[harmonic transition-state theory on optB88-vdW//rev-vdW-DF2] the reaction AlCl3* → AlCl2* + Cl* on Al-terminated Al3Ta(110) precovered with 8.6 Cl per nm², 1.4 nm² cell (remark: the same calculation in rev-vdW-DF2 missed its lab check on clean surfaces' barriers; the surface itself rearranges; the layer rearranges into a higher form than its reference, and a lower one may exist; an adsorbed state may be short-lived; the layer has a lower arrangement that the search missed; the barrier may be far too high, as the path may not begin at the reactant's lowest pose; may include a further rebuilding of the surface; no saddle, and the path may rise further; may be too fast, as any rise to the separated fragments isn't counted): log10 of the forward rate constant in s⁻¹ (200 °C) = -4.4, log10 of the forward rate constant in s⁻¹ (300 °C) = -1.7, log10 of the forward rate constant in s⁻¹ (400 °C) = 0.2
[harmonic transition-state theory on rev-vdW-DF2] reaction Ru(hfac)2(CO)2* → Ru(hfac)2(CO)* + CO* on Ru(0001) precovered with 5.0 O per nm², 1.59 nm² cell, hfac: hexafluoroacetylacetonate (remark: this method missed its lab check on clean surfaces' barriers; may be too fast, as any rise to the separated fragments isn't counted): log10 of the forward rate constant in s⁻¹ (200 °C) = 11.5, log10 of the forward rate constant in s⁻¹ (300 °C) = 11.7, log10 of the forward rate constant in s⁻¹ (400 °C) = 11.9